Calculated properties

Within DFT-HSE06, a (001) thin film of PbF2 (thickness ≈ 8 Å, Sn substituted for the outermost Pb) is found to have a calculated min. direct gap of 5.186 eV. Within DFT (LDA), the (100) surface of Cd3STe2 (I-4m2) (4.5 Å film) is found to have a calculated min. direct gap of 1.646 eV. The (11-20) surface of InAl2BSb4 (R3m) (6.3 Å film) was studied in DFT-PBE, where its WF equals 4.38 eV. Within DFT-PBEsol, CaPb (P4/mmm, #123) is found to have a ρ of 7.152 g/cm³, a nearest-neighbor distance averaged over all atoms of 3.383 Å, an average distance between Ca and its 12 nearest neighbours of 3.446 Å and an average distance between Pb and its 12 nearest neighbours of 3.446 Å. Within DFT-PBEsol, Y2O3 (R-3c, #167) is found to have an E_form of -3.65 eV atom⁻¹. As measured, Y2O3 (Ia-3) has a formation enthalpy of -1905.3 kJ/mol (298 K). Within DFT (LDA), a neutral Ba monovacancy (VBa) (site 1 of 2) in Ba2Sr2MoRuO8 (Amm2, #38) (28-atom simulation cell) is found to have a net spin magnetisation per cell of 1.937 μ_B and a maximum spin magnetic moment on a single atom of 0.780 μ_B. Within DFT-PBE, a (100)-oriented surface of Si2CGe (Pmn2_1, #31) (slab thickness = 10.0 Å) is found to have a nearest-neighbor distance averaged over all atoms of 2.006 Å, a film thickness (nucleus to nucleus) of 9.872 Å and a minimum atomic pair distance r_min of 1.790 Å. An atomically thin sheet of ordered Sn0.5Ge0.5S (P2_1/m, #11) (1-layer-thick film) was studied in DFT-r2SCAN, where its CBM depth below vacuum equals 3.77 eV. Within DFT-PBEsol, Pd at the Ru position (PdRu) in RuNiSi4 (P4/mmm, #123) (sublattice concentration 1/4) is found to have a mean density of states in a window of roughly ±0.4 eV centred on EF of 0.275 states/eV per atom. RuNi2Si6 (Immm) was studied in DFT-PBE, where its E_form equals -0.38 eV atom⁻¹. Within DFT-PBE, Pt at the Ag position (PtAg) (site 2 of 3) in Ag5In3 (P-3m1, #164) (sublattice concentration 1/20) (remark: doubtful) is found to have a substitution energy E_sub of 0.19 eV. Within SevenNet-l3i5+D3(BJ) (machine-learned potential), In6Te2Se3S (Cm, #8) is found to have a K0 of 24 GPa. Within DFT (LDA), a (11-20)-oriented surface of delafossite PtCoO2 (slab thickness = 8.4 Å) is found to have a magnetization M of 0.16 μB/atom. SnSi3 (P-4m2) was studied in DFT (LDA), where its atomic volume equals 22.8 A^3/atom. RuCo (P-3m1) was studied in SevenNet-l3i5 (machine-learned potential), where its atomic volume equals 12.8 A^3/atom. Within EAM (force field), Ag5Al (P2/m, #10) is found to have an atomic volume of 16.9 A^3/atom.